Calculated properties

[DFT-PBEsol] W2NbSi6 (C222), +2% uniaxial deformation along [100]: average volume per atom = 13.8 Å³ per atom
[DFT-PBE] SnSi4Ge5 (I-4m2), (001) biaxial strain, ε = -2.4%: lowest optical phonon frequency at Γ (imaginary shown as negative) = 49.27 1/cm